First-principles data

Q: What does r2SCAN+SOC give for hole transport in CdMg3Te4 [P-4m2]?
A: The S (300 K, doping 1e+18 cm⁻³) is 526 uV/K, the S (300 K, doping 1e+19 cm⁻³) is 331 uV/K, the S (300 K, doping 1e+20 cm⁻³) is 152 uV/K and the S (300 K, doping 1e+21 cm⁻³) is 44 uV/K.

Q: What does DFT-r2SCAN give for MgAg2SiS4 [I-42m] (remark: signs depend on the cell's orientation)?
A: The nonlinear optical coefficient d14 is -2.60 pm/V.

Q: What does DFT-r2SCAN give for Y5Ge4 [Cmce]?
A: The distance between nearest germanium atoms is 2.78 Å and the shortest Y–Ge distance is 2.97 Å.

Q: What does r2SCAN and r2SCAN+rVV10 give for Sn3Bi2Se6 [R-3m]?
A: The ε_inf is 24.5, the lattice contribution to the static dielectric constant is 233, the index of refraction is 4.95, the Δn is 0.883, the below-bandgap Fresnel reflectance is 0.441 and the electronic polarizability is 64.9 Å³ per formula unit.

Task: estimate the DFT-r2SCAN result for La2ZnIrO6 [P21/c].
Answer: one-dimensional r.m.s. amplitude of vibration of lanthanum atoms at 298 K 0.078 Å, one-dimensional r.m.s. amplitude of vibration of zinc atoms at 298 K 0.076 Å, one-dimensional r.m.s. amplitude of vibration of iridium atoms at 298 K 0.057 Å and one-dimensional r.m.s. amplitude of vibration of oxygen atoms at 298 K 0.088 Å

Q: What does DFT-r2SCAN give for V2MgK2O7 [P42/mnm] (remark: without LO-TO splitting)?
A: The top zone-centre optical mode is 1002 cm-1.

Task: estimate the DFT-r2SCAN result for InCa3Na3P4 [P63mc].
Answer: highest phonon frequency ω_max 348 cm-1, maximum ωLO(Γ) 348 cm-1, arithmetic mean of the phonon frequencies 174 cm-1, ΘD from the first moment of the phonon DOS 334 K, widest phononic band gap 30 cm-1 and ZPE 32.4 meV per atom

Task: estimate the DFT-r2SCAN result for TiSb2 [I4/mcm].
Answer: plasma energy ħω_p 1.6 eV, rms Fermi velocity √⟨v_F²⟩ 0.38 ×10⁶ m/s, spin-summed Fermi-level DOS 0.15 per eV per atom, electron-phonon coupling parameter λep 0.10, λtr 0.10 and λtr-weighted median phonon energy 14 meV

Task: estimate the r2SCAN+rVV10 and r2SCAN result for In3BiS4 [Cc].
Answer: C11 74.6 GPa, C12 28.8 GPa, C13 28.3 GPa, C22 61.9 GPa, C23 24.1 GPa and C33 50.9 GPa

Q: What does DFT-r2SCAN give for CdSeO4 [Pmn21]?
A: The computed Eg (nonpolar reference) is 1.16 eV.

Q: What does DFT-r2SCAN give for PtSO4 [P42/m] (600 K)?
A: The cubic-to-harmonic force ratio in percent at classical thermal displacements is 19, the percentage contribution of four-phonon processes to the scattering of heat-carrying phonons is 18 and the percentage of κ_lat carried by phonon coherences is 3.

Task: estimate the HSE06+SOC result for electrons in Cs2HgO2 [I4/mmm].
Answer: S (900 K, doping 1e+18 cm⁻³) -780 uV/K, S (900 K, doping 1e+19 cm⁻³) -581 uV/K, S (900 K, doping 1e+20 cm⁻³) -384 uV/K and S (900 K, doping 1e+21 cm⁻³) -194 uV/K

Task: estimate the DFT-r2SCAN result for AgPd2Ca2 [Immm].
Answer: plasma energy ħω_p 4.8 eV, rms Fermi velocity √⟨v_F²⟩ 0.80 ×10⁶ m/s, spin-summed Fermi-level DOS 0.30 per eV per atom, electron-phonon coupling parameter λep 0.15, λtr 0.14 and λtr-weighted median phonon energy 9.7 meV

Task: estimate the HSE06+SOC result for n-type carriers in α-KB3H8.
Answer: maximum S²σ/τ at 300 K 18 ×10¹⁰ W/(m K² s), maximum S²σ/τ at 600 K 41 ×10¹⁰ W/(m K² s) and maximum S²σ/τ at 900 K 54 ×10¹⁰ W/(m K² s)

Task: estimate the DFT-r2SCAN result for SnMgAg2S4 [I-4].
Answer: hole polaron binding energy (Fröhlich model) 35 meV and large-polaron binding energy for electrons 17 meV

Q: What does DFT-r2SCAN give for MgCa2Sb2 [Cmc21] (remark: signs depend on the cell's orientation)?
A: The nonlinear optical coefficient d32 is -15.5 pm/V, the nonlinear optical coefficient d31 is 15.3 pm/V and the nonlinear optical coefficient d33 is -6.23 pm/V.